Simulation summary

compound; system; theory; remark; result
shorted FeCAP made of (111)-oriented Pca21 Hf₀.₅Zr₀.₅O₂ and Ru(0001) electrodes; 6 cation planes thick, ordered alloy, hcp Ru strained to fit the film, abrupt single-domain model, polarization counted from cubic fluorite, with 1 O added for each outermost cation at its top interface; r2SCAN+rVV10; not checked against measurements; "ferroelectric modulation of the two-interface mean electron barrier (P↑ minus P↓) -0.09 eV; Eup − E_down per unit area -0.62 J/m2; first-order estimate of the voltage applied to the top electrode for equal stability of both polarities 0.97 V"
shorted FeCAP made of (001)-oriented Pca21 Hf₀.₅Zr₀.₅O₂ and Mo(110) electrodes; 8 cation planes thick, ordered alloy, bcc Mo strained to fit the film, abrupt single-domain model, polarization counted from cubic fluorite, with W in place of all the outermost cations and 1 O added for each outermost cation at its top interface; TASK on r2SCAN+rVV10 geometries; not checked against measurements; ferroelectric modulation of the two-interface mean electron barrier (P↑ minus P↓) -0.33 eV
shorted FeCAP made of (001)-oriented Pca21 Hf₀.₅Zr₀.₅O₂ and W(110) electrodes; 8 cation planes thick, ordered alloy, bcc W strained to fit the film, abrupt single-domain model, polarization counted from cubic fluorite, with 1/2 O added and 1/2 H added for each outermost cation at its top interface; PBEsol on r2SCAN+rVV10 geometries; not checked against measurements; "ferroelectric modulation of the two-interface mean electron barrier (P↑ minus P↓) -0.15 eV; Eup − E_down per unit area 0.03 J/m2"
ferroelectric t-PbTiO₃(001) (P4mm) between (001)-oriented platinum plates with no voltage across them; 16 cation planes thick, ending in TiO2 below and PbO above, fcc Pt strained to fit the film, abrupt single-domain model; TASK on r2SCAN+rVV10 geometries; "not checked against measurements; a band edge is near the Fermi level in r2SCAN+rVV10, so carriers may spill into the film"; ferroelectric modulation of the two-interface mean electron barrier (P↑ minus P↓) 0.35 eV
a shorted capacitor of polar (Pca21) Hf0.5Zr0.5O2 (001) between Ti-ended TiN(111) electrodes; 8 cation planes thick, ordered alloy, rock-salt TiN strained to fit the film, abrupt single-domain model, polarization counted from cubic fluorite, with 1 O added for each outermost cation at its top interface; RPBE on r2SCAN+rVV10 geometries; "not checked against measurements; a band edge is near the Fermi level in r2SCAN+rVV10, so carriers may spill into the film"; ferroelectric modulation of the two-interface mean electron barrier (P↑ minus P↓) -0.35 eV
a shorted capacitor of wurtzite Al0.67Sc0.33N (0001) between Pt(111) electrodes; 8 cation planes thick, ordered alloy with zigzag chains of the rarer cation, fcc Pt strained to fit the film, abrupt single-domain model, with 1/3 N removed for each outermost cation at its top interface; PBEsol on r2SCAN+rVV10 geometries; "not checked against measurements; a band edge may be pinned at the Fermi level"; ferroelectric modulation of the two-interface mean electron barrier (P↑ minus P↓) -0.88 eV